{"compound": "trigonal Sn4Si", "space_group": "P-3m1", "method": "DFT-r2SCAN", "net magnetization [μ_B/atom]": 0.00}
{"compound": "triclinic WAsO4", "space_group": "P1", "method": "r2SCAN+rVV10", "net magnetization [μ_B/atom]": 0.00}
{"compound": "CaCuBi", "space_group": "P63/mmc", "method": "DFT-r2SCAN", "crystallographic density D_x [g/cm3]": 6.97, "energy relative to competing phases [meV/atom]": 51, "cohesion energy [eV/atom]": 3.33, "D(E_F) [per eV per atom]": 0.03}
{"compound": "La21Fe8C12Sb7", "space_group": "Fm-3m", "method": "DFT-r2SCAN", "formation enthalpy [eV/atom]": -0.67}
{"compound": "tetragonal nickel aluminate", "space_group": "P4122", "method": "DFT-r2SCAN", "K_0 [GPa]": 229}
{"compound": "cubic magnesium thioaluminate", "space_group": "Fd-3m", "method": "r2SCANh", "net magnetization [μ_B/atom]": 0.00}
{"compound": "Li4NbO5", "space_group": "P1", "method": "DFT-r2SCAN", "formation enthalpy [eV/atom]": -2.37}
{"compound": "monoclinic Be2SiO2NF", "space_group": "P21/m", "method": "DFT-r2SCAN", "formation enthalpy [eV/atom]": -2.59}
{"compound": "rhombohedral Cu2Au2TiO4", "space_group": "R-3m", "method": "r2SCAN+U", "volume per atom [Å³ per atom]": 13.0}
{"compound": "monoclinic Ba2Co5P4", "space_group": "C2/m", "method": "DFT-r2SCAN", "crystallographic density D_x [g/cm3]": 6.29, "energy relative to competing phases [meV/atom]": 60, "cohesion energy [eV/atom]": 4.47, "D(E_F) [per eV per atom]": 0.46}
{"compound": "cubic LiCuZnMn3O8", "space_group": "P213", "method": "r2SCAN+U", "net magnetization [μ_B/atom]": 0.64}
{"compound": "tetragonal Co2Al2Si", "space_group": "P-4c2", "system": "(103) surface, NM calculation", "method": "DFT-r2SCAN", "γ_surf [J/m²]": 1.91}